DFT results

| formula | space group | theory | remark | formation energy [eV/atom] |
|---|---|---|---|---|
| BaZn4Ge2Si | P4/mmm, tetragonal | PBEsol+D3(BJ) | doubtful: it includes the strain energy of another functional's geometry | -0.25 |
| CdHg2Te3 | I-4m2 | r²SCAN | - | -0.32 |
| Ti2Nb4NiRu5 | I4/mmm, tetragonal | optB86b-vdW | doubtful: it includes the strain energy of another functional's geometry | -0.34 |
| Ba2AgO4 | I4/mmm, tetragonal | HSE06 | - | -1.45 |